## a bilayer of α-In2Se3 (fourfold side up) on α-In2Se3 (fourfold side down) in AbBcA AcBbA stacking, at +4% biaxial strain, sites lettered from the bottom, anions in capitals
r2SCAN+rVV10 results
remark: not checked against measurements
relative stacking energy (AbBcA BaCcB set to zero): 126.60 meV per unit cell
vertical separation between the closest atomic planes of neighboring layers: 3.924 Å